DFT results

Zr<sub>3</sub>W<sub>3</sub>Al<sub>2</sub>C<sub>4</sub> (P3m1), Ti<sub>Zr</sub> (site 2 of 3), substitution level 1/12
functional: SOGGA
density of states within about 0.4 eV of the Fermi level: 0.423 states/eV per atom

Ti<sub>2</sub>NbSb (P4/mmm)
functional: AM05
density of states within about 0.4 eV of the Fermi level: 0.817 states/eV per atom

YAu<sub>2</sub>Si<sub>2</sub> (I4/mmm), neutral V<sub>Y</sub>, 25 atoms per supercell
functional: HSE12s
density of states within about 0.4 eV of the Fermi level: 0.240 states/eV per atom

NdAlSiGe (P3m1)
functional: PBEsol+SOC
density of states within about 0.4 eV of the Fermi level: 1.608 states/eV per atom
largest spin moment on one atom: 3.062 μB
largest orbital moment on one atom, in size: 2.231 μB

Ta<sub>4</sub>Al<sub>3</sub> (P6/mmm), W<sub>Ta</sub> (8-fold site), substitution level 1/16
functional: r2SCAN
density of states within about 0.4 eV of the Fermi level: 0.707 states/eV per atom

Mg2HfIn (P4/mmm), Nb substituting for Hf, 1 in 8
functional: BEEF-vdW
density of states within about 0.4 eV of the Fermi level: 0.459 states/eV per atom

ZrTiIr<sub>2</sub>Co<sub>2</sub>Zn<sub>2</sub> (P-4m2)
functional: PBEsol
density of states within about 0.4 eV of the Fermi level: 0.381 states/eV per atom

MoRh4 (I4/mmm)
functional: AM05
density of states within about 0.4 eV of the Fermi level: 1.153 states/eV per atom

Co<sub>3</sub>Ag (Pmmn)
functional: PBEsol
density of states within about 0.4 eV of the Fermi level: 1.092 states/eV per atom
spin polarisation near the Fermi level: -71.79 %
shear modulus (Hill average): 62.35 GPa
Young's modulus (Hill average): 167.7 GPa
largest spin moment on one atom: 1.763 μB
Poisson's ratio (Hill average): 0.345

Ba2Sr2Pd (P4/mmm), neutral Ar interstitial, 30-atom cell
functional: r2SCAN
density of states within about 0.4 eV of the Fermi level: 0.816 states/eV per atom

Ti<sub>4</sub>TaRu<sub>3</sub>Cu<sub>2</sub> (Cm), neutral Ta<sub>Ti</sub> (site 4 of 4), 30 atoms per supercell
functional: r²SCAN+SOC
density of states within about 0.4 eV of the Fermi level: 0.598 states/eV per atom

ZnCr<sub>2</sub>Te<sub>4</sub> (Fd-3m)
functional: HSE06
density of states within about 0.4 eV of the Fermi level: 0.063 states/eV per atom
spin polarisation near the Fermi level: 87.19 %
largest spin moment on one atom: 3.377 μB

Mg<sub>5</sub>Pd<sub>6</sub>Sn (P2/m), Au<sub>Pd</sub> (next to 7 Mg, 6 Pd and 1 Sn), substitution level 1/12
functional: HSE06
density of states within about 0.4 eV of the Fermi level: 0.305 states/eV per atom

Nb<sub>2</sub>Mo<sub>4</sub>IrAl (Pm), neutral Ir<sub>Nb</sub> (site 1 of 2), 32 atoms per supercell
functional: LDA
density of states within about 0.4 eV of the Fermi level: 0.910 states/eV per atom

Zn<sub>7</sub>Al (Fm-3m)
functional: LDA
density of states within about 0.4 eV of the Fermi level: 0.297 states/eV per atom

Ca2MgPd3Sb4 (P-4m2)
functional: HSE06
density of states within about 0.4 eV of the Fermi level: 0.293 states/eV per atom

Nb5Au2 (I4/mmm)
functional: PBEsol
density of states within about 0.4 eV of the Fermi level: 0.903 states/eV per atom

Y3Sc2 (R-3m), neutral Y-on-Sc antisite, 35-atom cell
functional: SOGGA11
density of states within about 0.4 eV of the Fermi level: 1.721 states/eV per atom

Ag<sub>4</sub>TeSe<sub>5</sub> (I4/m)
functional: LDA
density of states within about 0.4 eV of the Fermi level: 0.467 states/eV per atom

Ni<sub>3</sub>AgIn<sub>2</sub> (P-6m2), Si<sub>In</sub> (6-fold site), substitution level 1/12
functional: r²SCAN+rVV10+SOC
density of states within about 0.4 eV of the Fermi level: 0.679 states/eV per atom

TaRhAl<sub>2</sub> (P4/mmm), W<sub>Ta</sub>, substitution level 1/8
functional: LDA
density of states within about 0.4 eV of the Fermi level: 0.372 states/eV per atom

Y<sub>2</sub>AuZn<sub>3</sub>Ga<sub>4</sub> (C222), Al<sub>Ga</sub> (site 1 of 3), substitution level 1/12
functional: HSE06
density of states within about 0.4 eV of the Fermi level: 0.282 states/eV per atom

La<sub>3</sub>Ru (Pnma), Fe<sub>Ru</sub>, substitution level 1/8
functional: TASK
density of states within about 0.4 eV of the Fermi level: 0.904 states/eV per atom

LaGe<sub>3</sub> (R-3m), Si<sub>Ge</sub> (12-fold site), doped with 2.78% silicon
functional: HSE06
remark: doubtful
density of states within about 0.4 eV of the Fermi level: 0.408 states/eV per atom

AgCu<sub>19</sub> (P-1)
functional: HSE06
density of states within about 0.4 eV of the Fermi level: 0.228 states/eV per atom

NbWIrO9 (P3), neutral W interstitial, 36-atom cell
functional: r2SCAN
density of states within about 0.4 eV of the Fermi level: 0.384 states/eV per atom

BaMnAl<sub>3</sub> (Pm-3m)
functional: r²SCAN+rVV10+SOC
density of states within about 0.4 eV of the Fermi level: 0.378 states/eV per atom

YRh<sub>4</sub>Ga<sub>6</sub> (P-6m2), Pt<sub>Rh</sub> (9-fold site), substitution level 1/12
functional: r²SCAN+SOC
density of states within about 0.4 eV of the Fermi level: 0.363 states/eV per atom

Hf<sub>3</sub>C<sub>2</sub>Si (P6<sub>3</sub>/mmc), neutral V<sub>Hf</sub> (6-fold site), 36 atoms per supercell
functional: HSE06
density of states within about 0.4 eV of the Fermi level: 0.210 states/eV per atom

YbPdBi (F-43m), neutral Yb<sub>Bi</sub>, 24 atoms per supercell
functional: PBEsol
density of states within about 0.4 eV of the Fermi level: 6.130 states/eV per atom

Ag2CuSbS4 (I-42m), I substituting for S, 1 in 16
functional: LDA
density of states within about 0.4 eV of the Fermi level: 0.348 states/eV per atom

Cr<sub>3</sub>Si (Pm-3n)
functional: HISS
density of states within about 0.4 eV of the Fermi level: 0.444 states/eV per atom